Simulation summary

With r²SCAN+rVV10, we obtain for tetragonal PbHf3Si4O16 (P-4m2) a density ρ of 7.06 g cm⁻³, an E_compound − E_competing phases of 26 meV atom⁻¹ and an E_coh per atom of 6.78 eV atom⁻¹.
Calculations on W5Re2C7 (Amm2) with DFT-r2SCAN yield a density ρ of 15.89 g cm⁻³, an E_compound − E_competing phases of 33 meV atom⁻¹, an E_coh per atom of 7.84 eV atom⁻¹ and a density of states at the Fermi level of 0.18 per eV per atom.
Calculations on Nb3Ir5 (Fmm2) with DFT-r2SCAN yield a density ρ of 16.72 g cm⁻³, an E_compound − E_competing phases of 0 meV atom⁻¹, an E_coh per atom of 7.50 eV atom⁻¹ and a density of states at the Fermi level of 0.37 per eV per atom.
With DFT-r2SCAN, we obtain for trigonal Ta12Nb3Hg3N7 (P-31m) a density ρ of 14.52 g cm⁻³, an E_compound − E_competing phases of 42 meV atom⁻¹, an E_coh per atom of 6.82 eV atom⁻¹ and a density of states at the Fermi level of 0.30 per eV per atom.
Calculations on cubic Zn2Ti3Se2S6 (P4_332) with r²SCAN+rVV10 yield a density ρ of 3.91 g cm⁻³, an E_compound − E_competing phases of 118 meV atom⁻¹ and an E_coh per atom of 4.41 eV atom⁻¹.
With DFT-r2SCAN, we obtain for rhombohedral NaIrO3 (R-3) a density ρ of 6.99 g cm⁻³, an E_compound − E_competing phases of 10 meV atom⁻¹ and an E_coh per atom of 4.52 eV atom⁻¹.
With DFT-r2SCAN, we obtain for orthorhombic AgGaSnF7 (Imma) a density ρ of 4.51 g cm⁻³, an E_coh per atom of 3.84 eV atom⁻¹ and a density of states at the Fermi level of 0.186 per eV per atom.
Calculations on tetragonal Ta6Os (I4/mmm) with DFT-r2SCAN yield a density ρ of 17.44 g cm⁻³, an E_coh per atom of 8.16 eV atom⁻¹ and a density of states at the Fermi level of 0.795 per eV per atom.
Calculations on monoclinic W2CoIr3 (P2_1/m) with DFT-r2SCAN yield a density ρ of 19.68 g cm⁻³, an E_compound − E_competing phases of 48 meV atom⁻¹, an E_coh per atom of 7.24 eV atom⁻¹ and a density of states at the Fermi level of 0.61 per eV per atom.
With DFT-r2SCAN, we obtain for rhombohedral Zr3InC2Sb (R3m) a density ρ of 7.12 g cm⁻³, an E_compound − E_competing phases of 72 meV atom⁻¹, an E_coh per atom of 6.09 eV atom⁻¹ and a density of states at the Fermi level of 0.32 per eV per atom.
With r²SCAN+U, we obtain for monoclinic AgVO4 (C2/c) a density ρ of 3.80 g cm⁻³ and an E_compound − E_competing phases of 127 meV atom⁻¹.
With DFT-r2SCAN, we obtain for hexagonal Y5MnGa3 (P6_3/mcm) a density ρ of 5.32 g cm⁻³, an E_compound − E_competing phases of 113 meV atom⁻¹, an E_coh per atom of 4.04 eV atom⁻¹ and a density of states at the Fermi level of 0.65 per eV per atom.
With r²SCAN+rVV10, we obtain for Zn2Be8PoTe9 (Pm) a density ρ of 5.44 g cm⁻³, an E_compound − E_competing phases of 30 meV atom⁻¹ and an E_coh per atom of 3.39 eV atom⁻¹.
Calculations on AgPaO3 (R-3c) with DFT-r2SCAN yield a density ρ of 8.67 g cm⁻³ and an E_coh per atom of 6.28 eV atom⁻¹.
Calculations on monoclinic NaTcO3 (P2_1/m) with DFT-r2SCAN yield a density ρ of 5.19 g cm⁻³, an E_compound − E_competing phases of 28 meV atom⁻¹, an E_coh per atom of 4.92 eV atom⁻¹ and a density of states at the Fermi level of 0.14 per eV per atom.
Calculations on monoclinic Cs2PbSe2 (P2_1/c) with r²SCAN+rVV10 yield a density ρ of 5.10 g cm⁻³, an E_compound − E_competing phases of 20 meV atom⁻¹ and an E_coh per atom of 3.10 eV atom⁻¹.
Calculations on TaW10Mo3As (P3m1) with DFT-r2SCAN yield a density ρ of 16.64 g cm⁻³, an E_compound − E_competing phases of 86 meV atom⁻¹, an E_coh per atom of 7.16 eV atom⁻¹ and a density of states at the Fermi level of 0.41 per eV per atom.
With DFT-r2SCAN, we obtain for monoclinic MgZrF6 (P2_1/c) a density ρ of 3.14 g cm⁻³, an E_compound − E_competing phases of -3 meV atom⁻¹ and an E_coh per atom of 5.54 eV atom⁻¹.
With DFT-r2SCAN, we obtain for triclinic AuTi15O32 (P-1) a density ρ of 4.69 g cm⁻³, an E_compound − E_competing phases of 44 meV atom⁻¹ and an E_coh per atom of 6.51 eV atom⁻¹.
Calculations on TiNbB4 (P6/mmm) with DFT-r2SCAN yield a density ρ of 5.75 g cm⁻³, an E_compound − E_competing phases of -4 meV atom⁻¹, an E_coh per atom of 6.91 eV atom⁻¹ and a density of states at the Fermi level of 0.23 per eV per atom.
Calculations on diaspore (AlO(OH)) with r²SCAN+rVV10 yield a density ρ of 3.41 g cm⁻³, an E_compound − E_competing phases of -22 meV atom⁻¹ and an E_coh per atom of 5.49 eV atom⁻¹. In the lab, AlO(OH) (Pnma) shows a density of 3.38 g/cm³ (diaspore, 298 K).
Calculations on orthorhombic BaFeO4 (Pnma) with r²SCAN+U yield a density ρ of 4.69 g cm⁻³ and an E_compound − E_competing phases of 122 meV atom⁻¹.
With r²SCAN+U, we obtain for MgAl7Mo8O24 (P1) a density ρ of 4.71 g cm⁻³ and an E_compound − E_competing phases of 111 meV atom⁻¹.
Calculations on tetragonal BaSe2 (I4/mcm) with r²SCAN+rVV10 yield a density ρ of 5.25 g cm⁻³, an E_compound − E_competing phases of 12 meV atom⁻¹ and an E_coh per atom of 4.17 eV atom⁻¹. Experiment gives BaSe2 (ThC2 type, C2/c) a density of 4.94 g/cm³ (X-ray diffraction).
With DFT-r2SCAN, we obtain for orthorhombic Ba4Lu3HO7I2 (Cmcm) a density ρ of 6.73 g cm⁻³ and an E_coh per atom of 5.65 eV atom⁻¹.
With DFT-r2SCAN, we obtain for monoclinic Na3SbO4 (P2/c) a density ρ of 4.36 g cm⁻³, an E_compound − E_competing phases of -95 meV atom⁻¹ and an E_coh per atom of 3.97 eV atom⁻¹.
With DFT-r2SCAN, we obtain for tetragonal Ac4Bi2O (I4/mmm) a density ρ of 9.36 g cm⁻³, an E_compound − E_competing phases of 185 meV atom⁻¹, an E_coh per atom of 4.50 eV atom⁻¹ and a density of states at the Fermi level of 0.47 per eV per atom.
Calculations on Lu4ZrN4 (C2/m) with DFT-r2SCAN yield a density ρ of 10.75 g cm⁻³, an E_compound − E_competing phases of 38 meV atom⁻¹, an E_coh per atom of 6.49 eV atom⁻¹ and a density of states at the Fermi level of 0.23 per eV per atom.
With r²SCAN+U, we obtain for orthorhombic V2O5 (P2_12_12_1) a density ρ of 2.95 g cm⁻³ and an E_compound − E_competing phases of 35 meV atom⁻¹. In experiments on V2O5 (rhombic, Pmmn), the density is 3.357 g/cm³ (291 K).
With DFT-r2SCAN, we obtain for Mn2AsTe (Pna21) a density ρ of 4.72 g cm⁻³, an E_compound − E_competing phases of 207 meV atom⁻¹, an E_coh per atom of 3.22 eV atom⁻¹ and a density of states at the Fermi level of 0.32 per eV per atom.
With DFT-r2SCAN, we obtain for cubic Li6O(AsO4)Cl (F-43m) a density ρ of 2.63 g cm⁻³, an E_compound − E_competing phases of 21 meV atom⁻¹ and an E_coh per atom of 4.18 eV atom⁻¹.
With DFT-r2SCAN, we obtain for trigonal AlTaO4 (P3_121) a density ρ of 4.06 g cm⁻³, an E_compound − E_competing phases of 143 meV atom⁻¹ and an E_coh per atom of 6.88 eV atom⁻¹. Experimentally, AlTaO4 (alumotantite, Pbcn) has a density of 7.47 g/cm³.